DFT results

Calculations on NaCuBe2As2 (space group P4/nmm) with HSEsol yield a theoretical bandgap of 0.45 eV. Calculations on MgMn2F6 (space group C2/m) with DFT-PBE yield a magnetic moment per atom of 0.56 μB/atom. Calculations on CaCo2O4 (space group P21/m) with r²SCAN+rVV10 yield a density ρ of 4.99 g/cm3, an energy above the convex hull of competing phases of -39 meV per atom and a cohesive energy (E_coh) of 5.36 eV/atom. With DFT-HSE06, we obtain for cubic elpasolite cesium sodium yttrium fluoride a theoretical bandgap of 9.12 eV. With DFT-HSE06, we obtain for K5Sc3Mo2S10 (space group C2/m) a theoretical bandgap of 1.91 eV. With DFT-PBE, we obtain for Ta7V2O9 (space group C2) a density ρ of 11.46 g/cm3, an energy above the convex hull of competing phases of 36 meV per atom, a cohesive energy (E_coh) of 7.29 eV/atom and a Fermi-level density of states of 0.46 per eV per atom. Calculations on FeCo3P2 (space group Pmn21) with DFT-r2SCAN yield a magnetic moment per atom of 0.00 μB/atom. With DFT-HSE06, we obtain for rock-salt barium sulphide a theoretical bandgap of 3.14 eV. In experiments on it, the band gap is 4.0 eV.